Computed values

crystal, case, method, remark, result
the aqueous equilibrium [Ce(H2O)9]⁴⁺ + C2H4O7P2⁴⁻ ⇌ [Ce(C2H5O7P2)(OH)(H2O)4] + 4 H2O, "ligand, in any protonation state: 1-hydroxyethane-1,1-diphosphonate", ωB97M-V/C-PCM//B3LYP-D4 with no outer waters, the same calculation in ωB97M-V/SMD missed its lab check, common logarithm of the equilibrium binding constant at 25 °C 98.5
the gas-phase ligand exchange RhCl3 + Al(N(CH3)2)3 → Rh(N(CH3)2)Cl2 + Al(N(CH3)2)2Cl, -, PW6B95-D3(BJ)//ωB97X-D3(BJ), not checked against measurements; a ground state's spin is unsure, 298 K reaction enthalpy -126.9 kJ mol⁻¹